Computed values

AlN(0001) surface with 3/4 of the topmost Al atoms terminated by NH₂ and the remaining 1/4 by NH₃, Al atom (bonded to O and 2 C, and to N of the surface) of intact adsorbed AlMe2(OiPr), surface coverage 1.00 nm⁻²; r2SCAN ΔSCF on r2SCAN+rVV10 geometries (remark: its lab check passed, but had no case like this; the slab has an unscreened polarization field); final-state (screening) contribution to the Al 2p3/2 binding energy shift from the substrate line 0.51 eV